According to r2SCAN, ScZr2Ir3 (space group P-3m1, #164) has an interband ε2 at 0.5 eV of 50, an interband ε2 at 0.75 eV of 25, an interband ε2 at 1 eV of 15, an interband ε2 at 1.25 eV of 14, an interband ε2 at 1.5 eV of 9.7 and an interband ε2 at 2 eV of 8.0.
According to r²SCAN+U, MnIn2TiO6 (space group R3, #146) has an electron DOS mass mde of 0.24 m_0, an effective density of states in the conduction band at room temperature of 2.9e+18 per cm³, an energy of the next same-spin conduction band above the lowest conduction band of 0.58 eV, a spin splitting between the conduction band edges of 0.14 eV, an effective hole mass of 2.0 m_0 and a density-of-states mass md* for holes of 1.9 m_0.
According to r2SCAN, Ca2PtZn (space group Amm2, #38) has a σ_abs/V for a small spherical nanoparticle in water at λ = 400–700 nm of 28 μm²/μm³ and a σ_abs/V for a small spherical nanoparticle in water at λ = 700–1350 nm of 7.8 μm²/μm³.
At the HSE06 level, C2H8N2 (space group P2_1/c, #14) shows a calculated Eg (direct) of 6.27 eV and a calculated band gap with SOC of 6.01 eV.
According to r2SCAN, ScZn2Ge2 (space group Cmcm, #63) has an elastic stiffness constant C44 of 63.7 GPa, an elastic stiffness constant C55 of 65.6 GPa and an elastic stiffness constant C66 of 66.5 GPa.
According to r2SCAN, the 121Sb nuclear gamma resonance (NGR) spectrum of CrGeSbO6 (space group P4_2nm, #102) has a Sb Mössbauer isomer shift with respect to InSb of 8.15 mm/s, a Sb quadrupole interaction eQV_zz of 2.23 mm/s, an EFG tensor eigenvalue Vzz for Sb of -5.10 ×10²¹ V/m² and an asymmetry parameter η of the Sb EFG tensor of 0.11.
According to r2SCAN, Ti6AgBi (space group Amm2, #38) has an elastic stiffness constant C44 of 42.7 GPa, an elastic stiffness constant C55 of 25.2 GPa and an elastic stiffness constant C66 of 43.6 GPa.
According to r²SCAN+rVV10, K3SmU2S6 (space group C2/m, #12) has a closest Sm–S contact distance of 2.82 Å, a closest U–S contact distance of 2.83 Å and a closest K–S contact distance of 3.18 Å.
According to r2SCAN, La5Ag2Au5 (space group C2/m, #12) has a closest Ag–Au contact distance of 2.74 Å, a nearest-neighbour Au–Au distance of 2.96 Å, a closest La–Au contact distance of 3.10 Å and a closest La–Ag contact distance of 3.16 Å.
According to r2SCAN, Mn3Al (space group Fm-3m, #225) has a net magnetization of 0.94 μB/atom.
According to r2SCAN, Re4Si7 (space group Cm, #8) has a me* at 27° from the ab-plane normal of 0.26 m_0, an electron mass parallel to the b-axis of 0.57 m_0 and an electron effective mass me* at 7° to [10−1] of 1.1 m_0.
According to r²SCAN+rVV10, Na3Y2PaSe6 (space group C2/m, #12) has an abs(m_spin) on Pa (SOC) of 1.08 Bohr magnetons.
At the HSE06 level, NH4LiPO3F (space group P21/c) shows a calculated E_gap of 7.40 eV.
At the r2SCAN level, Hf6Fe5Cu (space group Immm, #71) shows a net magnetization of 0.00 μB/atom.
At the r²SCAN+U level, inverse spinel NiAl2O4 (space group Imma, #74) shows a VB1–VB2 splitting in the spin channel of the VBM of 0.19 eV.
According to HSE06, Li4RuSiO6 (space group C2) has a calculated Eg (direct) of 2.01 eV.